First-principles data

Ta5Fe [P4/mmm, tetragonal]; r2SCAN+rVV10; density of electronic states g(E) within roughly 0.2 eV on either side of the Fermi level: 0.836 states/eV per atom; spin polarization ratio near the Fermi energy: 4.74 %; largest single-site spin moment (m_max): 1.682 μ_B
β-oxalic acid (C2H2O4), at 1 GPa; r2SCAN+D3(BJ); longest O bond length in the first coordination shell: 1.222 Å; volume change: -4.571 %
TbRu2B2 [I4/mmm, tetragonal]; MACE-MPA-0 (machine-learned potential); elastic constant C44: 23.33 GPa; Poisson's ratio (Hill): 0.245; polycrystalline longitudinal elastic wave velocity v_l: 4.233 km s⁻¹; polycrystalline shear wave velocity: 2.461 km s⁻¹; θ_D from the mean sound velocity: 328.5 K
SiSn [Imm2, orthorhombic]; HSE; theoretical band gap: 0.4 eV
Pb3CdS2Se2 [R3m, rhombohedral]; revM11; theoretical band gap: 5.8 eV
CuAg3 [Pm-3m, cubic]; HSE (remark: doubtful: it includes the strain energy of another functional's geometry); ΔE_f: 0.1 eV per atom
LaCu2AsP [I4mm, tetragonal]; SevenNet-0 (machine-learned potential) (remark: doubtful: it relaxed to a cell whose proportions differ from the given one's by over 8%); ΔE_f: -0.8 eV per atom
LiLa2AgO2Se2 [P-4m2, tetragonal]; r²SCAN; static dielectric constant κ: 18
NaRhTe2 [R-3m, rhombohedral]; PET-MAD-S 1.6 (machine-learned potential); average volume per atom: 25 A^3/atom
NaClF2 [P63/mmc, hexagonal]; r²SCAN; unit-cell parameter a: 3.683 Å; c-axis lattice parameter: 11.42 Å; ρ: 2.388 g/cm^3; mean nearest-neighbour distance: 1.997 Å
Hf2Nb2CN2 [Imm2]; HSE; lowest zone-centre optic mode frequency (negative when imaginary): 129.9 cm-1
SrPbF6 [R-3, rhombohedral]; GGA-PBEsol; mean nearest-neighbour distance: 2.117 Å; average of the 6 shortest interatomic distances from the Pb site: 2.077 Å